Calculated properties

HSE06 + SOC run on rhombohedral BiMgO3 [R3], valence-band holes finished: Seebeck coefficient at 300 K (doping 1e+18 per cm³) = 694 μV/K, Seebeck coefficient at 300 K (doping 1e+19 per cm³) = 496 μV/K, Seebeck coefficient at 300 K (doping 1e+20 per cm³) = 297 μV/K, Seebeck coefficient at 300 K (doping 1e+21 per cm³) = 105 μV/K
r2SCAN + SOC run on hexagonal Er2NiAs2 [P6_3/mmc], negative charge carriers (e⁻) (remark: The undoped crystal's own electrons and holes change the coefficient by 10 μV/K or more up to 10²¹ per cm³ at 300 K, up to 10²¹ at 600 K and up to 10²¹ at 900 K, and the second set's often at heavier doping and lower temperature too. Those values hang on the overlap, and on giving electrons and holes the same relaxation time. r2SCAN can close a real gap. In the DFT code and without spin-orbit coupling, HSE06 gives these bands no gap) finished: Seebeck coefficient at 300 K (doping 1e+18 per cm³) = -10 μV/K, Seebeck coefficient at 300 K (doping 1e+19 per cm³) = -10 μV/K, Seebeck coefficient at 300 K (doping 1e+20 per cm³) = -11 μV/K, Seebeck coefficient at 300 K (doping 1e+21 per cm³) = -18 μV/K
HSE06 + SOC run on monoclinic Sr2VN3 [C2/c], valence-band holes finished: Seebeck coefficient at 300 K (doping 1e+18 per cm³) = 615 μV/K, Seebeck coefficient at 300 K (doping 1e+19 per cm³) = 417 μV/K, Seebeck coefficient at 300 K (doping 1e+20 per cm³) = 224 μV/K, Seebeck coefficient at 300 K (doping 1e+21 per cm³) = 58 μV/K
r2SCAN + SOC run on BaLaCuTe2Se [Cmcm], electrons (remark: The undoped crystal's own electrons and holes change the coefficient by 10 μV/K or more up to 10¹⁸ per cm³ at 900 K, and the second set's often at heavier doping and lower temperature too. Those values hang on the gap, and on giving electrons and holes the same relaxation time. r2SCAN usually makes a gap too narrow. HSE06 gives these bands a gap of 1.22 eV) finished: Seebeck coefficient at 300 K (doping 1e+18 per cm³) = -421 μV/K, Seebeck coefficient at 300 K (doping 1e+19 per cm³) = -229 μV/K, Seebeck coefficient at 300 K (doping 1e+20 per cm³) = -77 μV/K